Calculated properties

[r²SCAN+D4, for the best-conducting or the mean polarisation] H2 N1 Y2 (P-3m1, no. 164) (remark: above a zero of ε1 at 1.56 eV that is too damped to count): lowest plasmon energy ħω_p (highest-conductivity or averaged polarization) = 13.84 eV
[r²SCAN+rVV10] B1 Cd1 K1 Se3(001) slab (Cc, no. 9): γ_surf = 0.30 J/m²